Within DFT-HSE06, ordered In0.5Ga0.5P [R-3m, no. 166] is found to have a calculated smallest direct gap of 0.618 eV. Experiment gives In0.5Ga0.5P (alloy, F-43m) a band gap of 1.92 eV (298 K, totally disordered alloy, near 1:1 Ga:In). Zn2SnSiP4 [C2] was studied in M06-SX (remark: doubtful: it includes the strain energy of another functional's geometry), where its energy of mixing from ZnSnP2 and ZnSiP2 in the I-42d structure equals 5.550 meV/atom. As_Se in ordered Sb2Se0.5Te2.5 [R3m, no. 160] (sublattice concentration 1/4) was studied in r2SCAN+D4 (remark: doubtful: it includes the strain energy of another functional's geometry), where its substitution energy equals 0.79 eV. Within SCAN+rVV10, a neutral V vacancy (site 3 of 3) in V3Cr3Mn2 [Pmmm] (32-atom cell) is found to have a density of states within about 0.4 eV of the Fermi level of 0.723 states/eV per atom. The (10-10) surface of Ca3AuIn3Ge2 [P-62m] (12.7 Å film) was studied in r2SCAN+SOC (remark: doubtful: it includes the strain energy of another functional's geometry), where its surface energy equals 0.85 J/m². intermetallic Sr5Pd2In [Fmmm, no. 69] was studied in r2SCAN+SOC, where its density of states within about 0.4 eV of the Fermi level equals 0.507 states/eV per atom. Within SevenNet-0 (machine-learned potential), Y_Sc (site 2 of 2) in scandium aluminum nitride (ScAl2N3) [Cm, no. 8] (sublattice concentration 1/6) is found to have a substitution energy of 1.17 eV. Within DFT-r2SCAN, intermetallic Pd7Cu4In(0 0 1) [P-1, no. 2] (film 6.6 angstroms in thickness) is found to have a surface energy of 1.56 J/m².